Computed values

Crystal & Space group & measured & Functional & Result \\
\hline
NaLuO2 & C2/m & - & DFT-r2SCAN & density 7.48 g/cm3; formation energy with respect to competing phases 5 meV per atom; crystal binding energy relative to isolated atoms 5.83 eV atom⁻¹ \\
Ta3Co8Si3 & Fm-3m, #225 & - & DFT-r2SCAN & density 10.77 g/cm3; formation energy with respect to competing phases 53 meV per atom; crystal binding energy relative to isolated atoms 5.79 eV atom⁻¹; Fermi-level density of states 0.23 per eV per atom \\
K2NaSb & P63/mmc, #194 & - & DFT-r2SCAN & density 2.46 g/cm3; formation energy with respect to competing phases -16 meV per atom; crystal binding energy relative to isolated atoms 1.92 eV atom⁻¹ \\
SrCr2As2 & I4/mmm, #139 & - & DFT-PBE & density 5.59 g/cm3; formation energy with respect to competing phases 21 meV per atom; crystal binding energy relative to isolated atoms 3.65 eV atom⁻¹; Fermi-level density of states 0.53 per eV per atom \\
CrO(PO4) & P4/n, #85 & - & r2SCAN+U+rVV10 & density 3.55 g/cm3; formation energy with respect to competing phases 37 meV per atom \\
Na3VO4·3H2O & R3, #146 & - & r2SCAN+rVV10 & density 2.54 g/cm3; formation energy with respect to competing phases -31 meV per atom; crystal binding energy relative to isolated atoms 4.19 eV atom⁻¹ \\
NaTlSn2 & P4/mmm, #123 & - & DFT-r2SCAN & density 7.18 g/cm3; crystal binding energy relative to isolated atoms 2.48 eV atom⁻¹; Fermi-level density of states 0.51 per eV per atom \\
CoPd2Be3 & P4/mmm, #123 & - & DFT-r2SCAN & density 8.10 g/cm3; crystal binding energy relative to isolated atoms 4.52 eV atom⁻¹; Fermi-level density of states 0.172 per eV per atom \\
Na2AuBi & Cmcm & - & DFT-r2SCAN & density 7.02 g/cm3; formation energy with respect to competing phases -34 meV per atom; crystal binding energy relative to isolated atoms 2.42 eV atom⁻¹ \\
FeNi2Ir & P4/mmm, #123 & - & DFT-PBE & density 12.45 g/cm3; formation energy with respect to competing phases 30 meV per atom; crystal binding energy relative to isolated atoms 5.49 eV atom⁻¹; Fermi-level density of states 0.77 per eV per atom \\
LaPt2Al & I41/amd, #141 & - & DFT-r2SCAN & density 11.20 g/cm3; formation energy with respect to competing phases -20 meV per atom; crystal binding energy relative to isolated atoms 5.95 eV atom⁻¹; Fermi-level density of states 0.45 per eV per atom \\
Ba3AsI3 & Pm-3m, #221 & - & r2SCAN+rVV10 & density 4.49 g/cm3; formation energy with respect to competing phases 74 meV per atom; crystal binding energy relative to isolated atoms 3.84 eV atom⁻¹ \\
rhombohedral cesium tribromogermanate & R3m, #160 & - & rev-vdW-DF2 & density 4.24 g/cm3; formation energy with respect to competing phases -18 meV per atom \\
Li2BeMo2O5 & Cm, #8 & - & r2SCAN+U & density 5.15 g/cm3 \\
RbBa2Cr2F11 & I4/mmm, #139 & - & r2SCAN+U & density 4.17 g/cm3 \\
CsFeO2 & Ima2, #46 & - & DFT-PBE & density 4.89 g/cm3; formation energy with respect to competing phases 8 meV per atom; crystal binding energy relative to isolated atoms 4.46 eV atom⁻¹ \\
NaPO3NH3 & P63 & - & DFT-r2SCAN & density 2.31 g/cm3; formation energy with respect to competing phases -19 meV per atom; crystal binding energy relative to isolated atoms 4.29 eV atom⁻¹ \\
Cu3Fe3O8 & R-3m, #166 & - & DFT-r2SCAN & density 5.65 g/cm3; formation energy with respect to competing phases 34 meV per atom; crystal binding energy relative to isolated atoms 4.66 eV atom⁻¹; Fermi-level density of states 0.43 per eV per atom \\
Ti5Zn4B10 & P3m1, #156 & - & DFT-PBE & density 5.18 g/cm3; crystal binding energy relative to isolated atoms 5.64 eV atom⁻¹; Fermi-level density of states 0.20 per eV per atom \\
(C2H8N)2(Br2)Br2 & C2/m & - & r2SCAN+D4 & density 2.19 g/cm3; formation energy with respect to competing phases 80 meV per atom \\
YPtP & P63/mmc, #194 & - & DFT-r2SCAN & density 9.17 g/cm3; formation energy with respect to competing phases 9 meV per atom; crystal binding energy relative to isolated atoms 5.90 eV atom⁻¹; Fermi-level density of states 0.42 per eV per atom \\
Sr3ZnCoO6 & R-3c & - & DFT-r2SCAN & density 5.68 g/cm3; formation energy with respect to competing phases -23 meV per atom; crystal binding energy relative to isolated atoms 4.94 eV atom⁻¹ \\
Mn6SiBC2 & Pmma, #51 & - & DFT-r2SCAN & density 6.35 g/cm3; formation energy with respect to competing phases 52 meV per atom; crystal binding energy relative to isolated atoms 4.73 eV atom⁻¹; Fermi-level density of states 0.34 per eV per atom \\
2H-tantalum disulphide & - & density = 6.86 g/cm³ (hexagonal); TaS2 (phase not stated): cohesive energy = 5.87 eV per atom & r2SCAN+rVV10 & density 6.96 g/cm3; formation energy with respect to competing phases -18 meV per atom; crystal binding energy relative to isolated atoms 6.05 eV atom⁻¹ \\